Calculated properties

formula, space group, method, bulk elastic modulus [GPa]
monoclinic Pr₂C₂Te, #15, r²SCAN, 68